## SnGe3Si2N8 [#6], under uniaxial strain of -0.8% in the [010] direction
DFT (PBEsol) results
lattice constant a: 7.983 Å
lattice constant b: 3.048 Å
lattice constant c: 8.083 Å
density: 4.891 g/cm³
mean distance to the nearest neighbour: 1.797 Å
shortest distance from N to its first shell of neighbours: 1.705 Å

## MnCoZn12 [#65]
DFT (PBE) results
lattice constant a: 6.659 Å
lattice constant b: 7.984 Å
lattice constant c: 7.942 Å